model 2 of the SiO2/Si(001) interface, Si atom (bonded to 1 O at 1.65 Å and 3 Si at 2.33 to 2.50 Å; 2.5 Å from the defect's centre; 2.4 Å into the Si from the interface) at interstitial H (charge -1; at the interface) in a stack
functional: r2SCAN ΔSCF on HSE06 geometries
remark: atoms' shifts narrowly missed their lab check; one small model of the interface; the frozen core made Si's shifts 12% too large in test molecules
EB(Si 2p, with defect) − EB(Si 2p, same atom without defect): -1.09 eV